According to r2SCAN, BaSr2CrF8 [P-1] (remark: doubtful) has an electron effective mass m* of 8.40 m₀.
At the PBEsol level, ordered LiBa0.5Sr0.5Sb [P-3m1] shows an electron effective mass m* of 0.35 m₀.
According to r2SCAN, NaTl2CrCl6 [P-3m1] has an electron effective mass m* of 1.71 m₀.
At the WC level, ordered Ba0.5Sr0.5LiBiTe3 [Pm] shows an electron effective mass m* of 0.20 m₀.
According to rev-vdW-DF2, a sheet of Mo3S2Se3Te [Cm] (2 layers) has an electron effective mass m* of 0.55 m₀.
At the PBEsol level, CsAsH2 [Cm] shows an electron effective mass m* of 0.47 m₀.
According to rVV10, a sheet of Cu2MoSe4 [I-42m] (3 monolayers) has an electron effective mass m* of 0.87 m₀.
At the WC level, ordered PbCd3Se2Te1.5S0.5 [Fmm2] shows an electron effective mass m* of 0.22 m₀.
At the optB88-vdW level, CsLiCdTe2 [I-4m2] shows an electron effective mass m* of 0.17 m₀.
According to PBEsol, MgZn3Mo4O16 [C2] has an electron effective mass m* of 1.28 m₀.
At the HSE06 level, CsBiSTe [R3m] shows an electron effective mass m* of 0.19 m₀.
According to LDA, a sheet of LiTlCl4 [C2/m] (3 monolayers) has an electron effective mass m* of 0.50 m₀.